Calculations on PtS⁻ → S⁻ + Pt (gas phase) with ωB97M-V//ωB97X-D3(BJ) (remark: not checked against measurements; unsure, as CCSD(T) disagrees; includes a large, rough spin-orbit shift; a ground state's spin is unsure) yield a dissociation energy at 0 K of 3.70 eV. Calculations on an O atom (bonded to 1 Ga and 3 Zn; 2.83 Å from the defect) at interstitial H (charge -1; as H on metal; nearest metals Zn at 1.7 Å, Zn at 1.8 Å, Zn at 2.4 Å, Zn at 2.6 Å and Zn at 2.6 Å) in amorphous In-Ga-Zn-O (In:Ga:Zn = 1:1:4) with LAK on r2SCAN geometries (remark: such values missed their lab check; a learned potential made the glass; usually not the lowest form at this charge) yield a quadrupole coupling C_Q of ¹⁷O of 2.74 MHz. With transition-state theory on r2SCAN+rVV10, we obtain for (benzene)(1,3-cyclohexadiene)ruthenium adsorbed on a full inhibitor layer of acetic acid (bound by AcOH + OH* → C2H3O2* + H2O; 3.4 per nm²) on amorphous SiO$_{2}$ film surface with an areal OH density of 4.1/nm² (supercell area of 1.45 nm²) (remark: not checked against measurements; one patch of a glass that a learned potential made; the slab has a lower form; with estimated vibrations) a Arrhenius activation energy of molecular desorption (250 °C) of 0.63 eV, a log10 of the prefactor of molecular desorption in s⁻¹ (250 °C) of 17.9, a log10 of the rate constant of molecular desorption in s⁻¹ (150 °C) of 10.4, a log10 of the rate constant of molecular desorption in s⁻¹ (250 °C) of 11.8 and a log10 of the rate constant of molecular desorption in s⁻¹ (350 °C) of 12.8. With harmonic transition-state theory on optB88-vdW//rev-vdW-DF2, we obtain for the reaction CH3CH(CH3)CH2CH(CH3)CH3* → CH3CH(CH3)CH2C(CH3)CH3* + H* on Ru(0001) (remark: the same calculation in rev-vdW-DF2 missed its lab check on barriers) a log10 of the forward rate constant in s⁻¹ (200 °C) of 3.7, a log10 of the forward rate constant in s⁻¹ (300 °C) of 5.2, a log10 of the forward rate constant in s⁻¹ (400 °C) of 6.3, a log10 of the backward rate constant in s⁻¹ (300 °C, per site at unit coverages) of 6.8 and a log10 of the reaction probability per collision from the gas (300 °C) of -3.3.